Calculated properties

Crystal, System, Theory, Remark, Theoretical mean energy of the Sb s level in the gap (above the valence band edge) [eV], Theoretical bottom of the Sb s level in the gap (above the valence band edge) [eV], Theoretical top of the Sb s level in the gap (above the valence band edge) [eV], Filling of the Sb s level in the gap [%], Share on Sb of the Sb s level in the gap [%]
rhombohedral (R3m) InGaZnO4 in which 4% of the Zn is replaced by Sb ([Sb] = 4.9×10²⁰ cm⁻³), "gallium and zinc occupying different crystal layers, neutral dopant superlattice, r2SCAN cell parameters of the undoped host, site symmetry m (Cs), SOC excluded", TASK on r2SCAN geometries, not checked against measurements, 1.35, 1.28, 1.37, 100, 30